gaseous NbFCl2, name: dichlorofluoroniobium by binary-encounter-Bethe (BEB) theory on G0W0 levels//ωB97X-D3(BJ) (remark: not checked against measurements) -> total electron-impact ionization cross section at 10 eV 0.194 Å², total electron-impact ionization cross section at 12 eV 0.503 Å², total electron-impact ionization cross section at 15 eV 2.12 Å², total electron-impact ionization cross section at 20 eV 5.11 Å², total electron-impact ionization cross section at 30 eV 9.03 Å², total electron-impact ionization cross section at 50 eV 12.1 Å²